Simulation summary

Formula; Space group; Theory; Bulk modulus [GPa]
In5GaTe3Se3; Cm; PET-OMat-S+D3(BJ) (machine-learned potential); 26